Calculated properties

1. BiSbSeTe2 [#10], freestanding sheet, thickness 1 layer: PBE+D3(BJ) electron affinity (EA) 4.4 eV
2. ZrTiO4(100) [#113], d_slab = 4.8 Å: vdW-DF-cx electron affinity (EA) 4.0 eV
3. Sn4Se5S3, sheet: PBE0@PBE (remark: doubtful) electron affinity (EA) 4.9 eV
4. chalcopyrite InLiSe2(110) [#122], d_slab = 4.2 Å: HSE06@PBE electron affinity (EA) 3.4 eV
5. lonsdaleite-type Sn(10-10), 8.0 Å thick hydrogen-passivated film: DFT (r2SCAN) electron affinity (EA) 3.8 eV
6. In2TeS(100) [#31], d_slab = 8.5 Å: HSEsol electron affinity (EA) 4.1 eV
7. Sc2YLaO6(010) [#8], d_slab = 6.9 Å: DFT (PBEsol) electron affinity (EA) 1.7 eV
8. tetragonal TiSrO3(100) [#140], d_slab = 5.5 Å: hybrid DFT (HSE06) electron affinity (EA) 1.7 eV; vs experimental value: TiSrO3 (Pm-3m): electron affinity = 3.9 eV
9. wurtzite InP(10-10) [#186], d_slab = 10.9 Å: HSE06@PBE electron affinity (EA) 4.0 eV; vs experimental value: InP (zinc blende, F-43m): electron affinity = 4.38 eV (300 K)
10. α-AlLiO2(11-20) [#166], d_slab = 7.1 Å: DFT (r2SCAN) electron affinity (EA) 2.1 eV
11. MgCdS2 [P3m1], (11-20) surface, 8.2 Å film: revPBE+D3 electron affinity (EA) 3.8 eV
12. SnGe2Te3(010) [#8], d_slab = 4.3 Å: DFT (PBE) electron affinity (EA) 4.0 eV
13. Zn2CdSe3(10-10) [#186], d_slab = 3.5 Å: HSE06@PBE electron affinity (EA) 3.3 eV
14. Zn3CdO4(010) [#8], d_slab = 6.6 Å: DFT (PBEsol) electron affinity (EA) 4.9 eV
15. W2Se3S [#8], freestanding sheet, thickness 1 layer: vdW-DF electron affinity (EA) 3.8 eV
16. wurtzite ZnO [P63mc], (10-10) surface, 11.4 Å film: RPBE electron affinity (EA) 4.6 eV; vs experimental value: electron affinity = 4.6 eV (single crystal, (10-10) face, sputtered and annealed, extrapolated to time zero after annealing, ARUPS)
17. AlN [Fm-3m], (001) surface, 8.1 Å film: rVV10 electron affinity (EA) 2.0 eV; vs experimental value: AlN (wurtzite, P63mc): electron affinity = 1.9 eV (298 K)
18. AlAgS2(11-20) [#156], d_slab = 5.2 Å: DFT (r2SCAN) electron affinity (EA) 4.3 eV
19. AlGa2In2P5(010) [#44], d_slab = 7.9 Å: hybrid DFT (HSE06) electron affinity (EA) 3.9 eV
20. WPBr, sheet: DFT (PBE) (remark: doubtful) electron affinity (EA) 2.8 eV
21. In5PAs4(11-20) [#160], d_slab = 4.3 Å: DFT (PBE) electron affinity (EA) 3.4 eV
22. NaTlF2(11-20) [#166], d_slab = 7.0 Å: HSE06@PBE electron affinity (EA) 2.0 eV
23. SiGe(11-20) [#156], 3.9 Å thick hydrogen-passivated film: DFT (PBE) electron affinity (EA) 2.8 eV
24. AlGaInP3(11-20) [#156], d_slab = 8.0 Å: PBE0@PBE electron affinity (EA) 3.5 eV
25. AlInNSb(11-20) [#156], d_slab = 5.8 Å: DFT (r2SCAN) electron affinity (EA) 4.7 eV
26. LiNaAsPN4(100) [#82], d_slab = 12.4 Å: HSE06@PBE electron affinity (EA) 3.1 eV
27. InN [F-43m], (110) surface, 5.4 Å film: PBE+rVV10L electron affinity (EA) 4.6 eV; vs experimental value: InN (P63mc): electron affinity = 5.8 eV (approximate value)
28. Si4CGe3(010) [#8], d_slab = 3.7 Å: r2SCAN+D3(BJ)-ATM electron affinity (EA) 4.3 eV
29. Al3PAs2(100) [#119], d_slab = 8.0 Å: revPBE electron affinity (EA) 4.1 eV
30. Sn3S2Se4 [#12], freestanding sheet, layer count 2: PBE+rVV10L electron affinity (EA) 5.3 eV
31. MoSTe, freestanding sheet: DFT (PBEsol) (remark: doubtful) electron affinity (EA) 3.4 eV
32. CrTiBr2Cl4, freestanding sheet: DFT (PBEsol) electron affinity (EA) 5.0 eV